Computed values

DFT (PBEsol) gives a (10-10)-oriented surface of TaMo5 (space group P-3m1, No. 164) (7.7 Å thick film) a theoretical band gap of 0.00 eV.
rVV10 gives Ge at the Sb position in Sn2Sb2Se5 (space group P-3m1, No. 164) (1-in-8 replacement) a theoretical gap between filled and empty levels of 0.000 eV.
DFT (PBEsol) gives Hf substituting for Zr (site 1 of 2) in Zr3Ir2NiZn2Ga (space group Cm) (1 in 9) a substitution energy of 0.02 eV.
DD-RSH-CAM gives Li2GeS3 (space group Imm2, No. 44) a median energy of the optical transitions of 8.156 eV.